Simulation summary

| Compound | System | Functional | Remark | Stretched Ir-C bond length in the TS geometry (bond breaking) [Å] | Magnitude of the TS imaginary frequency with the slab atoms held fixed [cm^-1] | net Bader charge of the adsorbate at the transition state [e] | E_ZPE(TS) − E_ZPE(IS) [eV] |
|---|---|---|---|---|---|---|---|
| reaction Ir(EtCp)(chd)* → Ir(EtCp)* + chd* on Ir(211) precovered with 7.7 NH per nm² | 1.82 nm² cell, chd: 1,3-cyclohexadiene | rev-vdW-DF2 | the barrier may be too high, as the path starts above the reactants' lowest state | 3.10 | 34 | -0.46 | -0.07 |